DFT results

## Al2As2InN in Cm, pressurized to 8 GPa
r²SCAN results
maximum first-shell bond length around nitrogen: 2.184 angstrom
volumetric strain: -7.328 %

## Sr2MgZn in P4/mmm, +2.25% shear strain between [100] and [001]
HSE06 results
density of states within about 0.2 eV of the Fermi energy: 0.683 states/eV per atom
Fermi velocity averaged over the Fermi surface: 4.284 10⁵ m/s
elastic strain energy: 1.160 meV per atom
tangential stress: 0.490 GPa

## Al2InN5Sc2 in C2/m
PET-OMAD-S (machine-learned potential) results
lowest Γ-point phonon frequency excluding acoustic modes (imaginary reported as negative): 168.0 cm⁻¹
average κL at 300 K: 7.767 W/m-K
mean κ_lat of the monoisotopic crystal at T = 300 K: 7.771 W/m-K

## CaCu3Ti2 in P4/mmm
HSE06 results
remark: doubtful
atomic volume: 16.9 Å³/atom

## Ga5N4Sb in I-4m2
HSE06 results
remark: doubtful
density of states within about 0.2 eV of the Fermi energy: 0.154 states/eV per atom

## O6RuScSr2 in Fm-3m, keeping the Ba2ScRuO6 lattice
PBEsol results
remark: without LO-TO splitting
highest Γ-point phonon frequency: 757 cm⁻¹

## MgO2Sr in P4/nmm
evGW0@r²SCAN results
calculated minimum direct band gap: 5.773 eV

## C2GeSZr4 in P-6m2
rev-vdW-DF2 results
density of states within about 0.2 eV of the Fermi energy: 0.345 states/eV per atom